| formula | space group | case | functional | energy of formation [eV/atom] |
|---|---|---|---|---|
| Cs3As7 | P21 | - | r2SCAN+rVV10 | -0.49 |
| RbTiF4 | Pmma | - | r2SCAN+rVV10 | -3.54 |
| RbVWO6 | Cc | no spin | DFT-r2SCAN | -2.45 |
| NaMn4AsSe3 | Pmm2 | - | DFT-r2SCAN | -0.82 |
| Li2CaGeO4 | I-42m | - | DFT-r2SCAN | -2.43 |
| monoclinic La2CoMnO6 | - | - | r2SCAN+U | -2.85 |
| LiFeAs2O7 | C2 | - | r2SCAN+U | -1.68 |
| KNaS | Pnma | - | r2SCAN+rVV10 | -1.31 |
| Ca2MnCuSi2 | Pccm | - | DFT-r2SCAN | -0.45 |
| PbFe4O2F10 | Amm2 | - | r2SCAN+U | -2.38 |
| BaW2O7 | P-6m2 | - | DFT-HSE06 | -2.40 |
| BaNiSiO4 | Pna21 | - | r2SCAN+U | -2.67 |